First-principles data

a-SiO<sub>2</sub> slab with 4.1 surface OH per nm², reaction O-H* + Ru(chd)(CO)3 → O-Ru(CO)3(chd·H)* (Ru(chd)(CO)3 = tricarbonyl(1,3-cyclohexadiene)ruthenium) at a full inhibitor layer of (dimethylamino)trimethylsilane (bound by SiMe3(NMe2) + H* → SiC3H9* + C2H7N; 2.8 per nm²), surface cell area 1.45 nm², p = 10 Pa by transition-state theory on ωB97M-V//r2SCAN+rVV10 (remark: not checked against measurements; from a constrained structure, not a true saddle; one patch of a glass that a learned potential made; the slab has a lower form; with estimated vibrations) => common logarithm of the forward reaction rate coefficient (per second, from the adsorbed state) at 250 °C -32.5
amorphous Si<sub>3</sub>N<sub>4</sub> film surface with NH<sub>2</sub> and NH site densities of 4.3 and 4.3 nm⁻², respectively, reaction [C2H3O2]* + Ru(acac)3 → acac* + [C2H3O2]Ru(acac)2 (Ru(acac)3 = tris(acetylacetonato)ruthenium) at a full inhibitor layer of acetic acid (bound by AcOH + NH2* → C2H3O2* + NH3; 4.3 per nm²), surface cell area 1.16 nm², p = 10 Pa by transition-state theory on HSE06-D3(BJ)//r2SCAN+rVV10 (remark: not checked against measurements; crowded by its periodic images; from a constrained structure, not a true saddle; its edge-sharing tetrahedra may be unusually reactive; one patch of a glass that a learned potential made; the slab has a lower form; with estimated vibrations) => common logarithm of the forward reaction rate coefficient (per second, from the adsorbed state) at 250 °C -31.9